- NaBH4 (Cmc21): PBE average volume per atom 10.7 Å3/atom
- rhombohedral vanadium(III) chloride (VCl3) (R-3c): r2SCAN+U+rVV10 maximum magnetic moment on an individual atom 1.79 μ_B, μ0M 0.28 T, magnetic energy difference ΔE = E_other − EFM (lowest-energy other order) 9.9 meV per magnetic atom